Calculated properties

HSE06 ΔSCF on r2SCAN+rVV10 geometries predicts that an O atom (in C4H10O3P; bonded to P, and to Si of the surface) of reacted BuPO3H2 (split into C4H10O3P (on Si) and H (on O)) on dried a-SiO2 slab with a free OH coverage of 1.4 nm⁻² and strained Si exposed at the surface (adsorption density 0.69 nm⁻²) (remark: not checked against measurements; one small patch, and a learned potential made the glass; the surface is metastable, as it has a lower form; other products may be lower) has a core-level O 1s binding-energy shift (relative to O bonded to P in gaseous BuPO3H2) of 2.16 eV.

transition-state theory on ωB97M-V//r2SCAN+rVV10 gives TiCl4 adsorbed on a full inhibitor layer of acetylacetone (enol) (bound by Hacac + NH2* → C5H7O2* + NH3; 3.4 per nm²), less one molecule per cell, on NH2/NH-terminated amorphous Si3N4 (4.3 NH2/nm², 4.3 NH/nm²) (A = 1.16 nm², P = 10 Pa) (remark: not checked against measurements; one patch of a glass that a learned potential made; the slab has a lower form; with estimated vibrations) a log10 θ_eq of the intact molecule at 250 °C, neglecting reactions of -4.1.

B3LYP-D4/C-PCM with 12 explicit outer waters predicts that [Ge(OH)4] dissolved in water (tetrahedral coordination, spin singlet) has a ⟨r(Ge–O_OH)⟩ of 1.773 angstrom, a ⟨n_HB⟩ donated to outer-shell waters of 4 and an avg. no. of H-bonds accepted from outer H₂O of 4.3.

r2SCAN+rVV10 predicts that the reaction CH3S* + H* → MeSH at a full inhibitor layer of methanethiol (bound by MeSH + OH* → CH3S* + H2O; 3.3 per nm²) on amorphous HfO2 with 6.7 OH per 100 Å² of surface (1.19 nm² periodic slab model) (remark: this method missed its lab check on layers' densities and losses; an unconfirmed saddle; one patch of a glass that a learned potential made) has a reaction barrier of 0.80 eV.